Within DD-PBE0 on HSE06 geometries, the N_i–As_Si pair in Si (charge +1, spin 1/2, about C1 symmetry, nucleus: Si with 4 Si at 2.33 to 2.36 Å, 3.72 Å from the atom with the most spin, the lower in isotropic coupling's size of 2 such) (remark: this charge is never the stable one; the isotropic part lacks core polarization) is found to have an isotropic ²⁹Si hyperfine coupling a of -21.0 MHz and an axial ²⁹Si hyperfine coupling b (A∥ = a + 2b) of -3.31 MHz.